Simulation summary

Task: estimate the r2SCAN with half a core hole result for an O atom (neighbours Zn at 1.85 Å (which has 4 O), In at 2.01 Å (5 O), In at 2.08 Å (5 O)) in amorphous InGaZnO4 (melt-quench model no. 4, without defects, 1 eV smearing, energy calibration from the experimental ZnO peak position) (remark: such values missed their lab check; a learned potential made the glass).
Answer: photon energy at which the O K-edge absorption cross section first reaches 0.25 Mb 531.53 eV, intensity-weighted mean energy of the O K-edge absorption (528–548 eV) 538.96 eV, O K-edge XAS peak position (1st of 4 peaks) 534.7 eV, energy of the 2nd of 4 peaks in the O K-edge XANES 537.4 eV, position of the 3rd of 4 oxygen K-edge X-ray absorption peaks 542.8 eV and energy position of peak 4 of 4 in the O K-edge X-ray absorption near-edge structure 547.2 eV